First-principles data

* bare Ru(0001) vs. methylated amorphous SiO2 standing in for SiOCH, σ(Si-CH3) = 2.8 nm⁻², σ(OH) = 1.4 nm⁻², initial uptake of bis(ethylcyclopentadienyl)ruthenium after the inhibitor 3-hexyne (100 Pa; a layer with a one-molecule gap in each cell wherever it stays), precursor gas at 10 Pa: transition-state theory on rev-vdW-DF2//r2SCAN+rVV10 (no better than guessing on published processes) (remark: this method missed its lab check on sticking probabilities; first steps on ideal surfaces, not a film's selectivity; one patch of a glass that a learned potential made; the limits are for a further step that takes 1 s or no time; the slab may have a lower form; this approach missed its lab check on selectivity; uptake on Ru(0001) is rough; uptake on SiOCH may be too high) lower bound on the uptake rate on Ru(0001) relative to that on SiOCH at 150 °C, as log10 11.9, upper limit of log10 of the uptake rate on Ru(0001) over that on SiOCH at 150 °C 14.8